Calculated properties

1. CdHg₂O₆Te₂ (R3): DFT-r2SCAN crystal density 6.66 g/cc, cohesive energy Ec 2.99 eV per atom
2. HgXe₃ (P6₃/mmc): r²SCAN+D4 (remark: or more) effective electron mass mn* in the direction of largest mass 50 m_0, highest hole effective mass in any crystal direction 50 m_0
3. BCa₂N₅ (C2/m): DFT-HSE06 (remark: without LO-TO splitting) ω_max(Γ) 2188 1/cm
4. AsBr₃Ca₃ (Pm-3m): r²SCAN+rVV10 formation energy per atom -2.05 eV per atom
5. BaHSbZn (P3m1): r²SCAN with independent particles and r²SCAN's gap independent-particle electronic dielectric constant 10.32, difference in optical absorption threshold between polarizations 0.28 eV
6. CdHg₂Li (Cmcm): PBEsol, fully quasi-harmonic PBEsol orientation-averaged coefficient of linear thermal expansion α at 300 K in the full quasiharmonic approximation 46.6 10⁻⁶/K
7. Li₆O₄ (C2/m): DFT-r2SCAN formation energy per atom -1.77 eV per atom
8. BiCaClO₂ (P2₁/m): DFT-HSE06 computed Eg (direct) 4.94 eV
9. HLa₂P₃Sr₂ (P4/mmm): DFT-HSE06 V/N 27.3 Å³ per atom
10. BaMg₂P₂ (P-3m1): r²SCAN, of the electrons alone, at long wavelengths refractive index anisotropy (Δn) 0.049, optical index n 2.690
11. PtTe₃Y₄ (Pm-3m): r²SCAN, from the optical spectrum Drude plasma frequency 3.35 eV
12. CrB-type PtTh: DFT-PBEsol resistivity ρ at 300 K 15.8 micro-ohm cm
13. SZr₂ (P-3m1): r²SCAN+rVV10 integrated solar absorptance A_sol of an optically flat surface 45 %, localized surface plasmon resonance quality factor −ε1/ε2 at 633 nm 0.00, reflectance at 633 nm 49 %, visible light transmission (VLT) at 10 nm film thickness 24 %, reflectivity difference ΔR between polarisations at λ = 633 nm 4 points, ωp,mid/ωp,max (principal values) 0.67
14. Li₃TmZn₅ (P-3m1): r²SCAN, quasi-harmonic to first order r²SCAN orientation-averaged coefficient of linear thermal expansion at 300 K 22.4 10⁻⁶/K, r2SCAN-calculated mean Grüneisen constant at 300 K 1.55, thermal pressure coefficient αK_T at 300 K calculated with r²SCAN 3.74 MPa/K
15. BaMo₃Te₃ (P6₃/m): r²SCAN+rVV10 V/N 25.9 Å³ per atom
16. LaBi2Te (Cmcm): r²SCAN+rVV10 crystal density 8.46 g/cc, formation energy with respect to competing phases 144 meV/atom, cohesive energy Ec 3.89 eV per atom, density of states at the Fermi level 0.33 per eV per atom
17. O₅SrZn₄ (Amm2): DFT-HSE06 computed Eg (direct) 3.04 eV, crystal density 5.57 g/cc, formation energy with respect to competing phases 28 meV/atom
18. Cs₂I₆Mn (Fm-3m): r²SCAN+rVV10 computed bandgap energy 0.00 eV
19. Cs₂O₃Pb₂ (R-3m): r²SCAN+rVV10 computed Eg (direct) 1.48 eV
20. PdSn (Pm-3m): DFT-PBE crystal density 9.77 g/cc, formation energy with respect to competing phases 163 meV/atom, cohesive energy Ec 3.80 eV per atom, density of states at the Fermi level 0.47 per eV per atom
21. Ca3PbTi4O12 (Pm): DFT-HSE06 computed bandgap energy 2.95 eV
22. NaIn2 (Imma): linear response in PBEsol electron-phonon coupling constant λ 0.83
23. BeBr₄Ra (I4₁/a): r²SCAN+rVV10 magnetic moment per atom 0.00 Bohr magnetons per atom
24. Rb2TiNF3 (Imm2): DFT-r2SCAN formation energy with respect to competing phases 179 meV/atom